α-titanium aluminum carbide 312 by rSCAN (remark: doubtful: it includes the strain energy of another functional's geometry) → formation energy per atom -0.9 eV per atom